DFT results

Ba3CaMg5Bi6 (P31m), start: r²SCAN by GW (G0W0@r2SCAN) -> theoretical band-gap energy 1.4 eV
LiLuPt3Be13 (Imm2) by HSE -> theoretical band-gap energy 0.7 eV
Ag2PdO2 (Immm) by HSE06+D3 -> theoretical band-gap energy 1.1 eV
Cs3AlSb2 (P2_1/c) by r2SCAN+rVV10 -> theoretical band-gap energy 1.4 eV